Simulation summary

crystal & space group & method & states at the Fermi level [per eV per atom] \\
\hline
Ca3Zn2Sb4 & C2/m & r2SCAN+rVV10 & 0.16 \\
CaHgGe & #186 & r2SCAN meta-GGA & 0.036 \\
Y4Pt3Cu & #25 & r2SCAN meta-GGA & 0.64 \\
V3Ga & #63 & r2SCAN meta-GGA & 0.49 \\
SrCa5Ag6 & #10 & r2SCAN meta-GGA & 0.81 \\
Ca2Pt6GaB & #166 & r2SCAN meta-GGA & 0.38 \\
ZrNiBC & #129 & r2SCAN meta-GGA & 0.48 \\
LiSnRuO4 & #74 & r2SCAN meta-GGA & 0.27 \\
CoNi12Ge3 & #123 & r2SCAN meta-GGA & 0.61 \\
Pt5AgAs & #123 & r2SCAN meta-GGA & 0.65 \\
Co3FeS4 & P-43m & r2SCAN meta-GGA & 0.37 \\
ordered Mg1.5Zn0.5Ni & #227 & r2SCAN meta-GGA & 0.62 \\
Ti4GeSiC2 & #187 & r2SCAN meta-GGA & 0.37 \\
BaSr7Cu3Co5O24 & #8 & r2SCAN+U & 0.46 \\
ScCuSi2 & #63 & r2SCAN meta-GGA & 0.18 \\
Hf2ZrIrAu2Ga3 & Amm2 & r2SCAN meta-GGA & 0.35 \\